Simulation summary

formula & case & theory & remark & result \\
\hline
amorphous In-Ga oxide (In:Ga = 3:1) & Ga atom (with a share of the trapped electrons; neighbours O at 1.86, 1.88 and 1.89 Å; nearest metal In at 2.74 Å; 1.31 Å from the defect) at an O vacancy with one H 3.6 Å away (charge -1; as H on metal; the missing O was bonded to 3 In and 1 Ga; the metals nearest to the vacant site are Ga at 1.3 Å, In at 1.7 Å, In at 2.6 Å, In at 2.6 Å and In at 3.7 Å) & r2SCAN & not checked against measurements; a learned potential made the glass; metals trap two of the electrons, and in HSE06 such forms are almost never as stable as charge +1; without the cell's charged background, about 0.2 eV higher per unit of positive charge; with the core hole its sign may differ & initial-state Ga 1s binding-energy shift (relative to its element's mean in the defect-free film) 0.51 eV; initial-state Ga 1s binding-energy shift (relative to the same atom without the defect) 0.41 eV \\
substitutional As at a site 0.3 Å below the Ru(101̄1) surface & - & r2SCAN+rVV10 on rescaled rev-vdW-DF2 geometries & the same calculation in rev-vdW-DF2 missed its lab check on pure metals & substitution energy (As taken from gaseous AsH3 minus 3/2 H2, Ru returned to solid Ru) -2.11 eV; segregation energy (from the like site 4.4 Å deep, negative if this site is favored) -2.25 eV \\